Computed values

We ran MACE-MPA-0 (machine-learned potential) on HfWSSe₃ [P3m1, No. 156] (remark: doubtful: it includes the strain energy of another functional's geometry) and found that its formation energy per atom is -0.82 eV atom⁻¹. When beta-GaAlO₃ is calculated with GGA-PBEsol, the formation energy per atom is -2.51 eV atom⁻¹. We ran r2SCAN+rVV10 on GeSSe [P3m1, No. 156] (remark: doubtful: it includes the strain energy of another functional's geometry) and found that its formation energy per atom is -0.24 eV atom⁻¹. When NaCuInS3 [Imm2] is calculated with PET-MAD-S 1.6 (machine-learned potential), the formation energy per atom is -0.55 eV atom⁻¹. When La3Fe2AlO9 [Cmmm] is calculated with r²SCAN (remark: doubtful: it includes the strain energy of another functional's geometry), the formation energy per atom is -3.01 eV atom⁻¹. We ran GGA-PBEsol on SnSc₂PdO₆ [P6̄m2, No. 187] and found that its formation energy per atom is -2.14 eV atom⁻¹. When TiZrPb₂O₆ [Fm3̄m, No. 225] is calculated with GGA-PBEsol, the formation energy per atom is -2.43 eV atom⁻¹. We ran GGA-PBE on Al₂Ga₂Ba [Imm2, No. 44] and found that its formation energy per atom is -0.36 eV atom⁻¹. When La3GeI5 [P-1] is calculated with GGA-PBEsol, the formation energy per atom is -1.47 eV atom⁻¹. We ran rVV10 on ZnCuO₂ [Pmma, No. 51] and found that its formation energy per atom is -0.82 eV atom⁻¹. When Fe₁₇Er₂C₂ [C2/m, No. 12] is calculated with GGA-PBE, the formation energy per atom is -0.07 eV atom⁻¹. We ran WC on Co₃RhRu₂Ta₂ [C2/m, No. 12] (remark: doubtful: it includes the strain energy of another functional's geometry) and found that its formation energy per atom is -0.25 eV atom⁻¹. When Y₂GaBN₄ [P3m1, No. 156] is calculated with PET-OMAD-S (machine-learned potential), the formation energy per atom is -0.71 eV atom⁻¹. When WLiCsO₄ [F4̄3m, No. 216] is calculated with r²SCAN, the formation energy per atom is -2.42 eV atom⁻¹. We ran LAK on Pt₃ZrSi₃Ge [Pm, No. 6] (remark: doubtful: it includes the strain energy of another functional's geometry) and found that its formation energy per atom is -0.44 eV atom⁻¹. We ran GGA-PBE on Ti₂Ba₂N₃F₃ [P4̄m2, No. 115] and found that its formation energy per atom is -2.18 eV atom⁻¹. When Cu₄NiCo [R3̄m, No. 166] is calculated with WC (remark: doubtful: it includes the strain energy of another functional's geometry), the formation energy per atom is 0.61 eV atom⁻¹. When ScBi2AlO6 [P-6m2] is calculated with r²SCAN, the formation energy per atom is -2.25 eV atom⁻¹. We ran rVV10 on MgGeO₂ [P4/nmm, No. 129] and found that its formation energy per atom is -1.80 eV atom⁻¹. When SnNiCuAg [F4̄3m, No. 216] is calculated with PET-OMat-S (machine-learned potential), the formation energy per atom is 0.06 eV atom⁻¹. When rutile WO2 [P42/mnm] is calculated with rSCAN (remark: doubtful: it includes the strain energy of another functional's geometry), the formation energy per atom is -2.03 eV atom⁻¹. In experiments on WO2 (monoclinic, P21/c), the formation enthalpy is -589.5 kJ/mol, or -2.037 eV/atom (298 K). We ran GGA-PBE on GaIn₅P₆ [P4̄m2, No. 115] and found that its formation energy per atom is -0.25 eV atom⁻¹. We ran PET-OMat-S (machine-learned potential) on CuAl [Pmmn, No. 59] and found that its formation energy per atom is -0.16 eV atom⁻¹. In the lab, CuAl (C2/m) shows a formation enthalpy of -9.8 kcal/mol (298 K). We ran GGA-PBEsol on AlGaNP [P3m1, No. 156] and found that its formation energy per atom is -0.54 eV atom⁻¹. We ran DFT-LDA on cubic double perovskite TaBiBa₂O₆ (remark: doubtful: it includes the strain energy of another functional's geometry) and found that its formation energy per atom is -2.84 eV atom⁻¹. We ran vdW-DF-cx on CoPSe₃ [R3̄, No. 148] (remark: doubtful: it includes the strain energy of another functional's geometry) and found that its formation energy per atom is -0.13 eV atom⁻¹. We ran GGA-PBE on Ti10V3Ge [P63/mmc] and found that its formation energy per atom is -0.04 eV atom⁻¹. When CoCu₇ [Pmmm, No. 47] is calculated with GGA-PBE, the formation energy per atom is 0.06 eV atom⁻¹. When ZrSi [P6₃/mmc, No. 194] is calculated with vdW-DF-cx, the formation energy per atom is -0.23 eV atom⁻¹. In the lab, ZrSi (B27, Pnma) shows a formation enthalpy of -35.3 kcal/mol (298 K). We ran GGA-PBEsol on Hf3ZrO8 [P1] (P1 order with 41% unlike pairs) and found that its formation energy per atom is -3.66 eV atom⁻¹. When tetragonal TiBaO₃ [P4mm, No. 99] is calculated with r²SCAN, the formation energy per atom is -3.45 eV atom⁻¹. In experiments on it, the formation enthalpy is -3.424 eV/atom. When InAuSe₂ [I4/mcm, No. 140] is calculated with GGA-PBEsol (remark: doubtful: it includes the strain energy of another functional's geometry), the formation energy per atom is 0.04 eV atom⁻¹.